Simulation summary

Al₅InMn₃ [#129]; DFT (r2SCAN); maximum atomic magnetic moment μ_max 3.30 μ_B; magnetization 0.00 T; absolute DOS spin polarization at EF 0.00 %; E(lowest non-FM order) − E(FM) -43 meV per magnetic atom
Co2Mn3SiO10(OH)2 [Pm]; r²SCAN+rVV10; maximum atomic magnetic moment μ_max 2.41 μ_B; magnetization 0.00 T; E(lowest non-FM order) − E(FM) -35 meV per magnetic atom
CFe₄ [#139]; DFT (r2SCAN); maximum atomic magnetic moment μ_max 2.66 μ_B; magnetization 2.29 T; absolute DOS spin polarization at EF 21 %; E(lowest non-FM order) − E(FM) 169 meV per magnetic atom
Fe₂Ni₆O₉ [#162]; r²SCAN+U; maximum atomic magnetic moment μ_max 3.98 μ_B; magnetization 0.00 T; E(lowest non-FM order) − E(FM) -112 meV per magnetic atom
SrMnO(BO3) [Pnma]; r²SCAN+U (remark: the magnetic order is undecided); maximum atomic magnetic moment μ_max 3.29 μ_B; magnetization 0.56 T; E(lowest non-FM order) − E(FM) 1 meV per magnetic atom
O₂V(M1); r²SCAN+U (remark: the magnetic order is undecided); maximum atomic magnetic moment μ_max 0.82 μ_B; magnetization 0.39 T; E(lowest non-FM order) − E(FM) 0.0 meV per magnetic atom
Fe3Ga5O12 [P-3m1]; hybrid DFT (HSE06); maximum atomic magnetic moment μ_max 4.11 μ_B; magnetization 0.00 T; E(lowest non-FM order) − E(FM) -188 meV per magnetic atom
In₂MoO₅ [#1]; r²SCAN+U; maximum atomic magnetic moment μ_max 1.69 μ_B; magnetization 0.23 T